Simulation summary

| Formula | System | Theory | Remark | Isotropic ³¹P hyperfine coupling a [MHz] | Axial ³¹P hyperfine coupling b (A∥ = a + 2b) [MHz] |
|---|---|---|---|---|---|
| zinc-blende gallium monophosphide | phosphorus–gallium divacancy, charge +2, spin 1, about Cs symmetry, nucleus: P with 3 Ga at 2.35 to 2.36 Å, with the most spin | DD-PBE0 on HSE06 geometries | the isotropic part lacks core polarization | 203 | 85.3 |